DFT results

LDA gives the (001) surface plane of titanium selenide (Ti5Se4) in I4/m (film 5.1 angstroms in thickness) an electron work function of 3.71 eV.

SOGGA gives Al incorporated on the Mg sublattice in MgNbGa2 intermetallic in P4/mmm (1-in-8 replacement) (remark: doubtful: it includes the strain energy of another functional's geometry) a substitution energy E_sub of -0.20 eV.

r2SCAN gives Ga3AlCu4Ag4Ti4 in P-43m an average volume per atom of 14.9 Å³ per atom.

TASK gives ZrNbRu2 in Fm-3m a density of electronic states g(E) within roughly 0.2 eV on either side of the Fermi level of 0.824 states/eV per atom and a mean carrier speed at the Fermi energy of 3.913 10⁵ m/s.

BEEF-vdW predicts that Ba incorporated on the Cs sublattice in AuCsNH3 in C2/c (1-in-8 replacement) (remark: doubtful) has a total spin magnetic moment of the cell of 0.208 μB and a maximum atom-resolved spin moment of 0.007 μB.

PBEsol predicts that Y3MnAl3Ge2 in P-62m has an average volume per atom of 19.0 Å³ per atom.

PBEsol predicts that a neutral Co vacancy in scandium cobalt phosphide (ScCoP) in Pnma (24-site supercell, all Δμ = 0 relative to the elemental phases) has an E_form of 1.56 eV.

HSE03 gives As incorporated on the Se sublattice (site 3 of 5) in Cd6Se5Te in Pm (1-in-10 replacement) a calculated E_LUMO − E_HOMO of 0.000 eV.

PBEsol gives manganese iridium cobalt germanide (MnIrCoGe) in F-43m a density of electronic states g(E) within roughly 0.4 eV on either side of the Fermi level of 0.375 states/eV per atom, a DOS spin polarization near EF of 48.19 %, an isotropic shear modulus μ (Hill approximation) of 74.71 GPa, a Young's modulus E in the Hill approximation of 202.7 GPa, a c11 of 290.4 GPa and a c12 of 207.3 GPa.

HSE06 predicts that the (010) surface plane of gallium titanium oxide (Ga2Ti2O7) in P21/c (film 4.9 angstroms in thickness) has an ionization energy of 8.10 eV.

LDA predicts that the (110) surface plane of PdNiZnIn intermetallic in F-43m (film 6.5 angstroms in thickness) has an electron work function of 4.72 eV.

r²SCAN+rVV10 predicts that the (010) surface plane of WCs2O2F4 in C2/m (film 9.2 angstroms in thickness) has an electron affinity (EA) of 3.22 eV.

r2SCAN gives P substituting for N (site 4 of 4) in Hf2Ti5N7 in R-3m (4.76% P) a unit cell dimension a of 3.092 Å, a lattice constant c of 52.79 Å, a ⟨d⟩ from the doped site to its 6 NNs of 2.362 Å and a ΔV_atom/V_atom of 2.919 %.

PBEsol gives Ag2MgGeS4 in I-4 (remark: without LO-TO splitting) a highest Γ-point phonon frequency of 368 cm^-1.

OFR2 predicts that a neutral interstitial C atom in hafnium aluminum nitride (Hf5Al2N3) in R-3m (40-site supercell, all Δμ = 0 relative to the elemental phases) (remark: doubtful: it includes the strain energy of another functional's geometry) has an E_form of 0.64 eV.

PBEsol gives L21 AlPd2Hf a formation enthalpy of -0.84 eV/atom.